Calculated properties

Within r2SCAN, Ga₂InNAs₂ [#8] is found to have a N(E) within ~0.4 eV of EF of 0.056 states/eV per atom and an ω_max(Γ) of the simulation cell of 565.7 1/cm.